Calculations on trigonal Ta2NbTiN4 (space group P3m1) (+1% (0001) biaxial strain) with GGA-PBEsol yield a lattice parameter along the a axis of 2.971 Å, a c-axis length of 21.60 Å, a ρ of 11.24 g cm⁻³, a mean nearest-neighbor separation of 2.174 Å, a shortest Ti–neighbor distance in the first coordination shell of 2.144 Å and a longest Ti–X distance (X = first-shell neighbor) of 2.166 Å.
Calculations on monoclinic HfZrTa2Te8 (space group P2/m) with PBE+D3(BJ) yield a N(E) within ~0.4 eV of EF of 0.478 states/eV per atom.
Calculations on monoclinic TaZrS4 (space group P2/m) with r2SCAN+D3(BJ) yield a V/N of 21 A^3/atom.
Calculations on SrZrFe4 (space group F-43m) (spins ferromagnetic) with RPBE yield a N(E) within ~0.2 eV of EF of 1.049 states/eV per atom, a spin polarization near the Fermi level of -52.74 % and a largest local magnetic moment (spin contribution) of 2.161 μ_B.